{"formula": "orthorhombic Pd3CuAl", "sg": "Cmcm, no. 63", "xc": "DFT (r2SCAN)", "unscreened plasma energy of the conduction electrons [eV]": 5.72, "smallest principal value of unscreened ħω_p [eV]": 5.38, "−ε_1/ε_2 at 633 nm": 0.51, "solar absorptance at zero transmittance [%]": 33, "luminous transmittance T_lum for a 10 nm thin film [%]": 31, "spectral width of the hyperbolic regime [eV]": 0.00}
{"formula": "orthorhombic K2FeO4", "sg": "Pnma, no. 62", "xc": "r2SCAN+U shifted to the HSE06 gap", "energy at which direct absorption first reaches 1 per micrometre [eV]": 3.53, "theoretical absorption edge offset above E_g [eV]": 0.02, "energy at which direct absorption first reaches 10 per micrometre [eV]": 3.67, "coefficient of direct absorption for 589 nm light [per μm]": 0.00, "ideal solar conversion efficiency of a 0.5 micron thick PV cell without phonon-assisted absorption [%]": 1.2}
{"formula": "orthorhombic W4Mo4Cr", "sg": "Fmmm, no. 69", "xc": "DFT (r2SCAN)", "W 5d projected DOS at the Fermi level (states/eV per W atom)": 0.34, "Mo 4d projected DOS at the Fermi level (states/eV per Mo atom)": 0.41, "Cr 3d projected DOS at the Fermi level (states/eV per Cr atom)": 0.72}
{"formula": "Ba2PtTiO6", "sg": "Fm-3m", "xc": "DFT (r2SCAN)", "shear modulus μ [GPa]": 98.9, "modulus of elasticity [GPa]": 251, "Poisson ratio (ν)": 0.27, "mass per unit volume [g cm⁻³]": 7.91, "bulk modulus [GPa]": 180, "elastic anisotropy (universal index)": 0.00}